DFT results

[MACE-MPA-0 (machine-learned potential)] tetragonal Ga₂Zn₂Sc in I4/mmm (remark: without LO-TO splitting): highest zone-center phonon frequency = 269 cm-1
[GGA-PBEsol] tetragonal Ir₃VTi₂ in P4/mmm (remark: without LO-TO splitting): highest zone-center phonon frequency = 291 cm-1
[GGA-PBEsol] hexagonal InAuSc in P6₃/mmc (remark: without LO-TO splitting): highest zone-center phonon frequency = 224 cm-1
[PET-OMat-S+D3(BJ) (machine-learned potential)] monoclinic aluminum thiophosphate (AlPS₄) in C2/m (remark: without LO-TO splitting): highest zone-center phonon frequency = 593 cm-1
[GGA-PBEsol] trigonal Ti₂HfSiC₄ in P3m1 (remark: without LO-TO splitting): highest zone-center phonon frequency = 804 cm-1
[GGA-PBEsol] Ru5Pt in P-6m2 (remark: without LO-TO splitting): highest zone-center phonon frequency = 270 cm-1
[PET-MAD-S 1.6 (machine-learned potential)] trigonal ScY₂N₃ in P3̄m1 (remark: without LO-TO splitting): highest zone-center phonon frequency = 595 cm-1
[GGA-PBEsol] tetragonal AlFe₂W in P4/mmm (remark: without LO-TO splitting): highest zone-center phonon frequency = 368 cm-1
[EAM (force field)] orthorhombic Pd₃W in Pmmn (remark: without LO-TO splitting): highest zone-center phonon frequency = 188 cm-1
[MACE-MPA-0 (machine-learned potential)] monoclinic Hf₃Ca₂O₈ in C2/m (remark: without LO-TO splitting): highest zone-center phonon frequency = 633 cm-1
[PET-OMat-S (machine-learned potential)] cubic RhMgSb in F4̄3m (remark: without LO-TO splitting): highest zone-center phonon frequency = 239 cm-1
[MACE-MPA-0 (machine-learned potential)] monoclinic OsK₂Cs₂O₄ in C2/m (remark: without LO-TO splitting): highest zone-center phonon frequency = 651 cm-1
[PET-OMat-S (machine-learned potential)] orthorhombic Fe₂SrNAs in Cmcm (remark: without LO-TO splitting): highest zone-center phonon frequency = 771 cm-1
[GGA-PBEsol] LaRu2GeSi in I4mm (remark: without LO-TO splitting): highest zone-center phonon frequency = 391 cm-1
[GGA-PBEsol] monoclinic AgYS₂ in P2/m (remark: without LO-TO splitting): highest zone-center phonon frequency = 316 cm-1
[PET-MAD-S 1.6 (machine-learned potential)] tetragonal InPdTiZr in P4mm (remark: without LO-TO splitting): highest zone-center phonon frequency = 206 cm-1
[PET-MAD-S 1.6 (machine-learned potential)] rhombohedral AcCsS₂ in R3m (remark: without LO-TO splitting): highest zone-center phonon frequency = 248 cm-1
[PET-OMat-S (machine-learned potential)] Co2Ni in I41/amd (remark: without LO-TO splitting): highest zone-center phonon frequency = 260 cm-1
[GGA-PBEsol] tetragonal Ag₄Si in P4̄2₁c (remark: without LO-TO splitting): highest zone-center phonon frequency = 343 cm-1
[PET-OMat-S (machine-learned potential)] monoclinic Cu₅Rh in C2/m (remark: without LO-TO splitting): highest zone-center phonon frequency = 246 cm-1
[PET-OMAD-S (machine-learned potential)] Mo5Pt4 in I4/mmm (remark: without LO-TO splitting): highest zone-center phonon frequency = 229 cm-1
[MACE-MPA-0 (machine-learned potential)] BeZn2SSe2 in Imm2 (remark: without LO-TO splitting): highest zone-center phonon frequency = 497 cm-1
[Stillinger-Weber (force field)] orthorhombic Zn₂HgTe₃ in Imm2 (remark: without LO-TO splitting): highest zone-center phonon frequency = 271 cm-1
[GGA-PBEsol] tetragonal CuAgSc₄ in P4/mmm (remark: without LO-TO splitting): highest zone-center phonon frequency = 195 cm-1
[PET-OMAD-S (machine-learned potential)] monoclinic Sn₅MgTe₆ in C2/m (remark: without LO-TO splitting): highest zone-center phonon frequency = 173 cm-1
[GGA-PBEsol] tetragonal GaAgLa₆ in I4/mmm (remark: without LO-TO splitting): highest zone-center phonon frequency = 134 cm-1
[GGA-PBEsol] monoclinic Sn₃AuSb in P2₁/c (remark: without LO-TO splitting): highest zone-center phonon frequency = 157 cm-1
[GGA-PBEsol] La3ScZn4 in P4/mmm (remark: without LO-TO splitting): highest zone-center phonon frequency = 187 cm-1
[GGA-PBEsol] rhombohedral BiTlLiCs in R3m (remark: without LO-TO splitting): highest zone-center phonon frequency = 313 cm-1
[MACE-MPA-0 (machine-learned potential)] Mg3La2Co2 in C2/m (remark: without LO-TO splitting): highest zone-center phonon frequency = 239 cm-1
[PET-MAD-S 1.6 (machine-learned potential)] tetragonal IrTa₄ in I4/m (remark: without LO-TO splitting): highest zone-center phonon frequency = 174 cm-1
[GGA-PBEsol] CsGaP in Immm (remark: without LO-TO splitting): highest zone-center phonon frequency = 345 cm-1